{"formula": "amorphous GaZnO_x (Ga/Zn = 1/5)", "case": "O atom (bonded to 4 Zn; 3.05 Å from the defect) at an O vacancy with one H 2.5 Å away (charge -1; as H on metal; the missing O was bonded to 1 Ga and 3 Zn; the metals nearest to the vacant site are Ga at 1.6 Å, Zn at 1.6 Å, Zn at 1.7 Å, Zn at 2.5 Å and Ga at 3.2 Å)", "xc": "r²SCAN", "remark": "not checked against measurements; a learned potential made the glass; metals trap two of the electrons, and in HSE06 such forms are almost never as stable as charge +1; without the cell's charged background, about 0.2 eV higher per unit of positive charge; with the core hole its sign may differ", "initial-state O 1s binding energy relative to the average for oxygen in the defect-free film [eV]": 0.11, "O 1s BE shift (initial state only, same atom, defective minus pristine) [eV]": 0.17}
{"formula": "amorphous InGaO_x (In/Ga = 3/1)", "case": "O atom (bonded to 3 In and 1 Ga; 3.42 Å from the defect) at an O vacancy (charge 0; the missing O was bonded to 4 In; nearest metals In at 1.8 Å, In at 2.0 Å, In at 2.4 Å, In at 2.6 Å and In at 3.3 Å)", "xc": "LAK on r2SCAN geometries", "remark": "such values missed their lab check; a learned potential made the glass; it may ionize in a larger cell; the sign means little, as η is near 1", "¹⁷O quadrupolar coupling constant C_Q [MHz]": 1.34}
{"formula": "amorphous InGaO_x (In/Ga = 2/1)", "case": "O atom (bonded to 2 In and 1 Ga at 1.84 to 2.11 Å), sample 3, generated by quenching, no defect introduced", "xc": "HSE06 on r2SCAN geometries", "remark": "such values missed their lab check; a learned potential made the glass; the sign means little, as η is near 1", "¹⁷O quadrupolar coupling constant C_Q [MHz]": -4.27}
{"formula": "reaction Ni(CH2CHCH2)(Cp)* + H* → Ni(CH2CHCH2)* + CpH* on Si-terminated NiSi2(111) precovered with 5.2 H per nm²", "case": "1.15 nm² of surface per periodic cell", "xc": "rev-vdW-DF2", "remark": "the barrier may be too high, as the path starts above the reactants' lowest state; the barrier may be too low, as DFT didn't follow the whole path; a lower path may have been missed; DFT didn't follow the whole path", "length of the breaking Ni-C bond in the transition state [Å]": 2.07, "C-H bond length in the transition state (forming bond) [Å]": 1.60, "imaginary frequency of the transition state (magnitude, rigid slab) [cm-1]": 720, "net atomic Bader charges summed over the adsorbate in the transition state [e]": -0.70, "ZPE correction to E_a,fwd [eV]": -0.11}
{"formula": "Ge segregated at the Σ9 (221)[11̄0] symmetric tilt grain boundary in fcc Rh", "case": "most stable solute configuration, Γ = 1/0.87 atoms/nm²", "xc": "r²SCAN", "smallest Ge-Rh spacing around the Ge solute [Å]": 2.45, "Bader charge of solute Ge [e]": 0.44, "site volume of the Ge solute from Voronoi tessellation [Å^3]": 13.6}
{"formula": "4H-silicon carbide", "sg": "P6₃mc, no. 186", "case": "magnesium at the silicon position next to antisite silicon on the carbon sublattice (Mg_Si–Si_C), on the quasi-cubic site of C and the quasi-cubic site of Si, net spin 0 μB at charge 0 and 1 μB at charge -1", "xc": "HSE06 + one-dimensional multiphonon theory", "remark": "other routes probably dominate; such values missed their lab check badly, and real capture can be far faster", "electron capture cross section by direct multiphonon emission at 300 K for the defect in charge state 0 [cm²]": 1.7e-22, "electron capture cross section by direct multiphonon emission at 150 K for the defect in charge state 0 [cm²]": 6.5e-23, "electron capture cross section by direct multiphonon emission at 450 K for the defect in charge state 0 [cm²]": 6.6e-22, "electron capture coefficient C_n at 300 K by direct multiphonon capture, initial charge state 0 [cm³/s]": 3.4e-15, "activation energy of the electron capture cross-section near 300 K, charge state 0 [eV]": 0.07, "σ_p(T = 300 K) for direct multiphonon capture of a hole at a defect of charge -1 [cm²]": 3.7e-21}
{"formula": "an extra O atom in amorphous Ti38B25N37", "case": "mean over cells, without zero-point energy", "xc": "PBEsol on rescaled r2SCAN geometries", "remark": "not checked against measurements; a cell of the glass isn't fully settled; the settled glass's own saddles weren't calculated, which makes the barrier unsure; a most stable site has a host atom moved to another place, and a lower one may have been missed; a site's energy may be too low, if the glass itself settled; for H in metallic glasses such barriers are mostly above the measured ones; a learned potential made the glass", "diffusion activation energy [eV]": 3.27}
{"formula": "free-standing 2H-MoTe₂ monolayer with C replacing one Te atom and a neighbouring Te atom missing from the same plane", "xc": "rev-vdW-DF2", "remark": "not checked against measurements", "formation energy when neutral (from graphite and solid Te) [eV]": 4.70}
{"formula": "Zn on In's site near the interface of amorphous Al2O3 on bixbyite In2O3(001)", "case": "3.9 Å into the bixbyite In2O3 from interface 1", "xc": "HSE06", "remark": "one site in one model; a metastable level; involves a charge at which the stack's own anions bond to each other; this method missed its lab check", "thermodynamic charge transition level ε(+1/0) above the valence-band maximum of bixbyite In₂O₃ [eV]": 0.98}
{"formula": "hydroxylated anatase TiO₂(001) with 4.7 terminal OH/nm²", "case": "reaction OH* + phenol → OPh* + H2O (surface group's replacement), cell cross-section 1.28 nm² parallel to the surface", "xc": "r2SCAN+rVV10", "Bader charge of reacting Ti (TS) [e]": 2.32, "Bader charge of reacting H (TS) [e]": 0.64}
{"formula": "halite-type ZnO with calcium replacing 16.7% of the host cations", "case": "unstressed, disorder represented by a single Zn₄₀Ca₈O₄₈ quasirandom cell", "xc": "HSE06 on r2SCAN+rVV10 geometries", "remark": "not checked against measurements", "valence-band maximum relative to that of the wurtzite phase, aligned at the anions [eV]": 0.10, "conduction band minimum relative to that of the wurtzite phase, anion-aligned [eV]": 0.31}
{"formula": "amorphous InZnO_x (In/Zn = 5/1)", "case": "O atom (bonded to 4 In; 3.57 Å from the defect) at two interstitial H from a split H2 (charge 0; as one H on metal and a hydroxyl; the metals nearest to either H are In at 1.8 Å, Zn at 2.3 Å, Zn at 2.4 Å, In at 2.8 Å and In at 2.8 Å)", "xc": "LAK on r2SCAN geometries", "remark": "such values missed their lab check; a learned potential made the glass", "¹⁷O quadrupolar coupling constant C_Q [MHz]": 3.12}
{"formula": "Pt on Si's site near the interface of pseudomorphic Si0.75Ge0.25 on Si(001)", "case": "distance from interface 1 into Si₀.₇₅Ge₀.₂₅ = 2.1 Å, 4 bonds to Si", "xc": "HISS", "remark": "one site in one model", "defect transition level (+1/0) above E_V of Si₀.₇₅Ge₀.₂₅ [eV]": 0.07, "defect transition level (0/-1) above E_V of Si₀.₇₅Ge₀.₂₅ [eV]": 0.79}
{"formula": "amorphous HfO₂ with 6.7 OH groups/nm²", "case": "Ru atom (in a molecule with no bond to the surface; bonded to 10 C) of intact adsorbed Ru(EtCp)2, areal coverage of 0.84 per square nanometer", "xc": "r2SCAN+rVV10", "remark": "one small patch, and a learned potential made the glass", "minimum Ru–C bond length [Å]": 2.17, "length of the longest ruthenium–carbon bond [Å]": 2.20, "z − z(top heavy atom of the adsorbate-free surface) [Å]": 1.0}
{"formula": "Be on Zr's site in amorphous Zr41Si11N48", "case": "mean over sites", "xc": "r²SCAN", "remark": "a learned potential made the glass", "local moment on the Be atom [μ_B]": 0, "nearest-neighbor distance of Be [Å]": 1.71}
{"formula": "Zn_1 on Ta(100)", "xc": "r2SCAN+rVV10", "remark": "this method missed its lab check on barriers", "hopping barrier along the easiest diffusion direction [eV]": 0.742}
{"formula": "AlN(0001), with three F for every four top Al atoms", "case": "surface Al atom (bonded to F and 3 N; 1.7 Å below the adsorbate-free surface's top heavy atom; one of 2 alike) beside intact adsorbed TiCl4, coverage 1.00 per nm²", "xc": "r2SCAN on r2SCAN+rVV10 geometries", "remark": "the slab has an unscreened polarization field; a bond of the surface opens", "Bader charge on Al in the ground state [e]": 2.43, "Al Bader charge (core-hole state, incl. hole charge) [e]": 2.77, "initial-state Al 2p3/2 CLS range over like atoms (max − min) [eV]": 0.50}
{"formula": "bilayer of GaSe-type GaInS2 (S-Ga-In-S from the bottom) on GaSe-type GaInS2 (S-In-Ga-S from the bottom) in AbbA BaaB stacking", "case": "sites labeled bottom to top, uppercase for anions and lowercase for cations", "xc": "rev-vdW-DF2", "remark": "not checked against measurements", "valence band edge referenced to the upper vacuum level [eV]": -6.460, "E_CBM − E_vac (top side) [eV]": -4.999}
{"formula": "FE PbTiO₃ (tetragonal, P4mm, (001) orientation) between the Ru-terminated faces of two RuAl(001) electrodes shorted together", "case": "thickness 16 cation planes, TiO₂ at the lower interface and PbO at the upper, CsCl-type RuAl electrodes at the film's in-plane lattice constant, abrupt interfaces, one domain, P↑ pointing at the top interface", "xc": "HSE06 band edges on the r2SCAN+rVV10 line-up", "remark": "this method missed its lab check; the electrode is strained by up to 8.0%", "Φ_n (P pointing away from the interface) [eV]": 1.26, "φ_Bn at the interface where P points from the film into the electrode [eV]": 0.99, "p-type Schottky barrier with polarisation pointing away from the interface [eV]": 1.68, "hole barrier height for polarization directed toward the interface [eV]": 1.94}
{"formula": "borosilicate glass with a 4:15 molar ratio of boron to silicon (model composition Si₃₀B₈O₇₂)", "case": "one triplet O2 molecule, at one cell's bottleneck, in a ring of 6 Si, 2 B and 8 O atoms, centred 2.05 Å from the nearest atom of the undisturbed glass, closest contact O to O 2.43 Å, at the transition state", "xc": "r2SCAN+rVV10", "remark": "the glass is a bond-switching model; the search can miss sites where the gas takes an electron or reacts", "overall charge on the molecule by Bader partitioning [e]": -0.04, "fraction of the free-molecule spin retained on the molecule": 0.98, "molecular bond length d [Å]": 1.225, "maximum atomic displacement of the glass [Å]": 0.41, "host strain energy [eV]": 0.40}
{"formula": "shorted metal-ferroelectric-metal structure of Pca2_1 ZrO₂(001) with Ti-terminated TiN(111) as top and bottom electrodes", "case": "8 cation planes thick, rock-salt TiN strained to fit the film, abrupt single-domain model, polarization counted from cubic fluorite, with 1/2 O removed and 1/2 F added for each outermost cation at its top interface, polarized toward the top interface", "xc": "RPBE on r2SCAN+rVV10 geometries", "remark": "the same calculation in HSE06 missed its lab check", "Φ_n (P pointing away from the interface) [eV]": 0.76, "φ_Bn at the interface where P points from the film into the electrode [eV]": 0.62, "p-type Schottky barrier with polarisation pointing away from the interface [eV]": 3.22, "hole barrier height for polarization directed toward the interface [eV]": 3.36}
{"formula": "bare Cu(100) surface", "case": "surface Cu atom (bonded to 8 Cu, and to In of the adsorbate; level with the adsorbate-free surface's top heavy atom; one of 2 alike) beside reacted InMe3 (split into CH3In (on Cu) and 2 × CH3 (on Cu)), areal coverage of 0.99 per square nanometer", "xc": "RPBE ΔSCF on r2SCAN+rVV10 geometries", "remark": "its lab check passed, but had no case like this; other products may be lower", "BE(Cu 2p3/2) relative to the Fermi edge with single-line experimental calibration [eV]": 932.80, "Cu 2p3/2 binding energy shift relative to the substrate peak [eV]": -0.01}
{"formula": "dangling bond on a Si atom back-bonded to three Si atoms, with F added, near the interface between HfSiO₄ and Si(001)", "case": "at a depth of 0.6 Å in Si, measured from interface 2 between its lower (001) face and HfSiO₄", "xc": "r²SCAN", "remark": "one site in one model; shallow levels aren't counted; a lower structure may be missing", "charge state of lowest formation energy over the whole Si band gap [e]": 0.00}
{"formula": "reaction Al(CH3CH(CH2)CH3)3* → Al(CH3CH(CH2)CH3)2* + CH3CH(CH2)CH3* on Al/Cu-terminated η2-CuAl(001) (axes b < c < a)", "xc": "optB88-vdW//rev-vdW-DF2", "remark": "the same calculation in rev-vdW-DF2 missed its lab check; a pose with a barely broken bond is lower", "barrier height from the adsorbed reactant to the transition state [eV]": 0.17}